MgTiRhIr (space group F-43m)
functional: r2SCAN
electrons per atom (filled shells, Ti 3d): 2.8
band centre from the Fermi level (filled shells, Ti 3d): -2.93 eV
electrons per atom (filled shells, Rh 4d): 8.5
band centre from the Fermi level (filled shells, Rh 4d): -3.14 eV
electrons per atom (filled shells, Ir 5d): 8.2
band centre from the Fermi level (filled shells, Ir 5d): -3.29 eV

PdAu2 (space group R-3m)
functional: r2SCAN
electrons per atom (filled shells, Pd 4d): 9.4
band centre from the Fermi level (filled shells, Pd 4d): -2.08 eV
electrons per atom (filled shells, Au 5d): 9.8
band centre from the Fermi level (filled shells, Au 5d): -4.16 eV

KEr(SO4)2 (space group P21/c)
functional: r2SCAN
electrons per atom (filled shells, O 2p): 4.9
band centre from the valence band top (filled shells, O 2p): -2.75 eV

HfZr2NiPd3As4 (space group Pm)
functional: r2SCAN
electrons per atom (filled shells, Pd 4d): 9.2
band centre from the Fermi level (filled shells, Pd 4d): -3.76 eV
electrons per atom (filled shells, As 4s): 1.5
band centre from the Fermi level (filled shells, As 4s): -12.10 eV
electrons per atom (filled shells, As 4p): 3.7
band centre from the Fermi level (filled shells, As 4p): -4.19 eV